DFT results

Task: estimate the DFT (PBE) result for Co4GeP (P-6m2, No. 187).
Answer: lattice constant a 3.902 Å, lattice constant c 4.992 Å, density 8.562 g/cm³ and mean distance to the nearest neighbour 2.316 Å

Q: What does PBE+U give for the sodium iron oxide Na4Fe3O6 (C2/m, No. 12)?
A: The lattice constant a is 8.023 Å, the lattice constant b is 5.859 Å, the lattice constant c is 8.117 Å and the β of the conventional cell is 91.60 °.

Q: What does MACE-MPA-0 (machine-learned potential) give for Fe6CoNi5 intermetallic (P4/mmm, No. 123) (+2% biaxial strain in the (001) plane)?
A: The energy relative to the unstrained cell is 5.678 meV/atom and the mean in-plane stress, positive in tension is 3.655 GPa.

Q: What does r2SCAN meta-GGA give for Co2NiSi6 (I4/mmm) (-1.2% biaxial strain in the (001) plane)?
A: The volume is 12 Å³ per atom.

Q: What does DFT (PBEsol) give for the zinc telluride ZnTe5 (Pmna, No. 53)?
A: The formation energy is 0.1 eV per atom.

Task: estimate the PET-OMat-S (machine-learned potential) result for cubic perovskite O3SnSr.
Answer: lowest optical phonon at the zone centre (negative if imaginary) 55.71 cm⁻¹

Task: estimate the r2SCAN meta-GGA result for beta-As2Mg3 (P-3m1, No. 164).
Answer: computed smallest direct gap 1.695 eV
As measured, As2Mg3 (cubic, Ia-3) has a band gap of 2.6 eV.

Task: estimate the DFT (PBEsol) result for Heusler AlFe2Mn (Fm-3m, No. 225) (on the lattice of VFe2Al).
Answer: mean distance to the nearest neighbour 2.442 Å and mean distance from the Mn site to its 8 nearest neighbours 2.442 Å